| Crystal | System | Method | Remark | Triple donor level (3+/2+) above Ev [eV] | Double donor level (2+/1+) above Ev [eV] |
|---|---|---|---|---|---|
| excess Co atom in non-crystalline ZrO2 | mean over cells' lowest sites | DD-PBE0 on r2SCAN geometries | not checked against measurements; a learned potential made the glass | 1.61 | 4.04 |